With DD-RSH-CAM, we obtain for the point defect B$_\text{C}$ in 4H-CSi (site 2a, first coordination shell 4 × Si, average site–Si distance 1.89 Å) (remark: a charge may not be stable; this method missed its lab check on levels) an emission width at 300 K (electron capture at charge 0) of 0.46 eV.
Calculations on H on O's site in monoclinic ZrO2 (space group P21/c) (on the 4e site with 3 Zr + 1 O neighbours at a mean 2.21 Å) with DD-RSH-CAM (remark: this method missed its lab check on levels) yield an emission width at 300 K (hole capture at charge 0) of 0.65 eV.